CH on N-precovered Rh(111) (4.0 N/nm²), slab area 1.01 × 10⁻¹⁴ cm² per cell by r2SCAN+rVV10//rev-vdW-DF2 (remark: the same calculation in rev-vdW-DF2 missed its lab check on clean surfaces; the slab's lower magnetic state isn't used) -> formation energy (against CH4(g) and H2(g)) 0.93 eV, change in adsorption energy from the clean surface (positive if weaker) 0.34 eV
near-interface V_O, monoclinic HfO2(001) on amorphous SiO2, 4.6 Å into the amorphous SiO2 from interface 2, at a site bonded to 2 Si, Fermi level at the VBM of monoclinic HfO2, against O2 molecules by HISS (remark: one site in one model; not checked against measurements) -> formation energy (charge +1) 3.87 eV, formation energy (charge 0) 5.54 eV
single F-for-O substitution in an amorphous oxide with cation composition In:Ga:Zn = 1:3:6, average over 3 sites with 1 Ga and 2 Zn in the defect anion's first shell, ε_F at the CBM, chemical potentials ½E(F2) and ½E(O2) by HSE (remark: a learned potential made the glass; not checked against measurements; some of its traps are shallow in r2SCAN, and may ionise in a larger cell) -> formation energy (charge -1) 0.69 eV
CH3N(CH2)CCH2* on Si-terminated NiSi2(111) by r2SCAN+rVV10//rev-vdW-DF2 (remark: the same calculation in rev-vdW-DF2 missed its lab check) -> formation energy (against CH4(g), NH3(g) and H2(g)) 4.37 eV
single Cl-for-O substitution in an amorphous oxide with cation composition In:Ga:Zn = 1:1:4, O site whose first shell was Zn at 1.94, 1.99, 2.01 and 2.02 Å, electron chemical potential at the CBM, atomic chemical potentials set by ½Cl2 and ½O2 by HSE06 (relaxed in HSE06) (remark: a learned potential made the glass; not checked against measurements; one site in one model; may include the glass's own relaxation) -> formation energy (charge +1) 0.83 eV, formation energy (charge -1) 2.49 eV
near-interfacial V_O in a stack of nitrided SiO2 on the polar basal planes of 4H-SiC, 0.6 Å into the amorphous SiO2 from interface 2, the C face, (000-1), of 4H-SiC against nitrided SiO2, at a site bonded to 1 C + 1 Si, Fermi level at the VBM of 4H-SiC, against O2 molecules by HSE (remark: one site in one model; not checked against measurements) -> formation energy (charge 0) 2.34 eV, formation energy (charge -1) 7.53 eV, formation energy (charge -2) 11.17 eV
one added water molecule (whole or as two hydroxyls) in amorphous In-Zn oxide (In:Zn = 1:1), at a site beside a void where it rests at charge 0 as two hydroxyls, with O bonded to Zn at 1.98 Å, Zn at 2.08 Å, In at 2.32 Å, and O bonded to Zn at 2.03 Å, Zn at 2.03 Å, In at 2.24 Å, Fermi level at the conduction band minimum, against water vapour by HISS (remark: a learned potential made the glass; not checked against measurements, and a related check on crystals missed; without dispersion; one site in one model; includes a lasting rearrangement of the glass) -> formation energy (charge 0) -1.75 eV
RuCl/Ru(0001) by r2SCAN+rVV10//rev-vdW-DF2 (remark: the same calculation in rev-vdW-DF2 missed its lab check) -> formation energy (against Ru(s), HCl(g) and H2(g)) -0.38 eV
cyclo-[CCCCHCHCH] on Al-terminated RuAl(100) by optB88-vdW//rev-vdW-DF2 (remark: the same calculation in rev-vdW-DF2 missed its lab check) -> formation energy (against CH4(g) and H2(g)) 7.32 eV
CHCHCHCHCH* on Si-terminated NbSi2(10-12) by optB88-vdW//rev-vdW-DF2 (remark: the same calculation in rev-vdW-DF2 missed its lab check) -> formation energy (against CH4(g) and H2(g)) 4.82 eV
CF2C(O)CHC(CF3)(O)O/Cu(111) by RPBE//rev-vdW-DF2 (remark: the same calculation in rev-vdW-DF2 missed its lab check) -> formation energy (against H2O(g), CH4(g), HF(g) and H2(g)) 14.34 eV
Ti(CH3)2 adspecies on the Si termination of C54 TiSi2(111) by RPBE//rev-vdW-DF2 (remark: the same calculation in rev-vdW-DF2 missed its lab check) -> formation energy (against Ti(s), CH4(g) and H2(g)) 1.18 eV